First-principles data

formula & system & theory & remark & result \\
\hline
gaseous TeH & name: tellurium monohydride & ωB97M-V//ωB97X-D3(BJ) & not checked against measurements & vertical IP 9.07 eV; adiabatic ionization potential 9.07 eV; EA_vert 1.96 eV; VDE (anion) 1.96 eV \\
gaseous Sn(allyl) & name: (allyl)tin & ωB97M-V//ωB97X-D3(BJ) & not checked against measurements & vertical IP 6.39 eV; adiabatic ionization potential 6.34 eV; EA_vert 0.33 eV; adiabatic electron affinity (AEA) for forming the rearranged anion 0.68 eV; vertical detachment energy (VDE) of the structurally rearranged anion 1.08 eV \\
gaseous VI4 & name: vanadium tetraiodide & r2SCAN-D4//ωB97X-D3(BJ) & not checked against measurements; the double hybrid and the other functionals disagree & vertical IP 7.69 eV; adiabatic ionization potential 7.84 eV \\
gaseous TaOBr & name: bromooxotantalum & ωB97M-V//ωB97X-D3(BJ) & not checked against measurements; a ground state's spin is unsure & vertical IP 8.11 eV; adiabatic ionization potential 7.86 eV; EA_vert 1.86 eV; adiabatic electron affinity 1.96 eV \\
gaseous CoEt(CO)3 & name: tricarbonyl(ethyl)cobalt & PBE0-D3(BJ)//ωB97X-D3(BJ) & not checked against measurements; the double hybrid and the other functionals disagree & vertical IP 7.67 eV; adiabatic ionization potential 7.05 eV; adiabatic electron affinity (AEA) for forming the rearranged anion 1.37 eV \\
gaseous OsCl3 & name: osmium trichloride & B2GP-PLYP-D3(BJ)//ωB97X-D3(BJ) & not checked against measurements & vertical IP 9.26 eV; adiabatic ionization potential 8.64 eV; EA_vert 2.54 eV; adiabatic electron affinity 2.89 eV \\
gaseous GeCl2(PMe3) & name: dichloro(trimethylphosphine)germanium & ωB97M-V//ωB97X-D3(BJ) & not checked against measurements & vertical IP 8.37 eV; adiabatic ionization potential 7.80 eV; adiabatic electron affinity 0.60 eV; VDE (anion) 2.22 eV \\
gaseous CH3CCl3 & name: 1,1,1-trichloroethane & ωB97M-V//ωB97X-D3(BJ) & - & vertical IP 11.14 eV \\
gaseous Zr(OEt) & name: ethoxozirconium & ωB97M-V//ωB97X-D3(BJ) & not checked against measurements & vertical IP 5.99 eV; adiabatic ionization potential 5.95 eV; EA_vert 0.19 eV; adiabatic electron affinity 0.33 eV; VDE (anion) 0.46 eV \\
gaseous BH3(PMe3) & name: trihydrido(trimethylphosphine)boron & CCSD(T)//ωB97X-D3(BJ) & not checked against measurements & vertical IP 10.08 eV; adiabatic ionization potential 8.78 eV \\
gaseous Hf(NEtMe)2 & name: bis(ethylmethylamido)hafnium & r2SCAN-D4//ωB97X-D3(BJ) & not checked against measurements & vertical IP 5.66 eV; adiabatic IP (cation undergoes rearrangement) 4.83 eV \\
gaseous CuH(vtms) & name: hydrido(vinyltrimethylsilane)copper & r2SCAN-D4//ωB97X-D3(BJ) & not checked against measurements; the double hybrid and the other functionals disagree & vertical IP 8.32 eV \\
gaseous InMe2Br & name: bromodimethylindium & B2GP-PLYP-D3(BJ)//ωB97X-D3(BJ) & not checked against measurements & vertical IP 9.39 eV; adiabatic ionization potential 8.78 eV; adiabatic electron affinity 0.85 eV; VDE (anion) 1.75 eV \\
gaseous SiMe2(NH2)2 & name: diaminodimethylsilane & B2GP-PLYP-D3(BJ)//ωB97X-D3(BJ) & not checked against measurements & vertical IP 9.11 eV; adiabatic ionization potential 8.43 eV \\
gaseous CH2=CMeCOOMe & name: methyl methacrylate & ωB97M-V//ωB97X-D3(BJ) & - & vertical IP 9.92 eV; adiabatic ionization potential 9.40 eV \\
gaseous Ni(CO)3(SMe2) & name: tricarbonyl(dimethyl sulfide)nickel & ωB97M-V//ωB97X-D3(BJ) & not checked against measurements; the double hybrid and the other functionals disagree & vertical IP 7.39 eV; adiabatic ionization potential 6.80 eV; EA (adiabatic, anion made up of loosely associated fragments) 0.41 eV \\
gaseous NbI3 & name: niobium triiodide & CCSD(T)//ωB97X-D3(BJ) & not checked against measurements & vertical IP 7.30 eV; adiabatic ionization potential 7.33 eV; adiabatic electron affinity 2.52 eV \\
gaseous VOCl2 & name: dichlorooxovanadium & B2GP-PLYP-D3(BJ)//ωB97X-D3(BJ) & not checked against measurements & vertical IP 9.39 eV; adiabatic ionization potential 9.22 eV; EA_vert 2.19 eV; adiabatic electron affinity 2.57 eV \\
gaseous OsBr2 & name: osmium dibromide & r2SCAN-D4//ωB97X-D3(BJ) & not checked against measurements & vertical IP 8.54 eV; adiabatic ionization potential 8.52 eV; EA_vert 2.95 eV; adiabatic electron affinity 2.98 eV; VDE (anion) 2.84 eV \\
gaseous MoO2(OMe)2 & name: dimethoxodioxomolybdenum & B2GP-PLYP-D3(BJ)//ωB97X-D3(BJ) & not checked against measurements; spin-contaminated & vertical IP 10.84 eV \\
gaseous SO & name: sulfur monoxide & CCSD(T)//ωB97X-D3(BJ) & not checked against measurements & vertical IP 10.31 eV; adiabatic ionization potential 10.26 eV; EA_vert 0.89 eV; VDE (anion) 1.21 eV \\
gaseous Al(iBu)2 & name: diisobutylaluminium & B2GP-PLYP-D3(BJ)//ωB97X-D3(BJ) & not checked against measurements & vertical IP 6.55 eV; EA_vert 0.55 eV; adiabatic electron affinity 0.99 eV; VDE (anion) 1.24 eV \\
gaseous SiH3(iBu) & name: isobutylsilane & r2SCAN-D4//ωB97X-D3(BJ) & not checked against measurements & vertical IP 10.13 eV; adiabatic ionization potential 9.24 eV \\
gaseous GeF(OH)2 & name: fluorodihydroxogermanium & PBE0-D3(BJ)//ωB97X-D3(BJ) & not checked against measurements & vertical IP 9.67 eV; adiabatic ionization potential 8.45 eV; EA_vert 1.86 eV; adiabatic electron affinity 2.76 eV; VDE (anion) 3.53 eV \\